Computed values

amorphous InGaZnO4 (cooled at 3 K/ps), Zn atom (bonded to 4 O; 2.94 Å from the defect) at interstitial H (charge -1; as a hydroxyl; nearest metals Ga at 2.4 Å, Zn at 2.5 Å, Zn at 2.9 Å, Zn at 2.9 Å and Ga at 3.1 Å); r²SCAN (remark: such values missed their lab check; a learned potential made the glass; metals trap two of the electrons, and in HSE06 such forms are almost never as stable as charge +1); ⁶⁷Zn quadrupole coupling constant (C_Q) 36.0 MHz; quadrupole asymmetry parameter η 0.62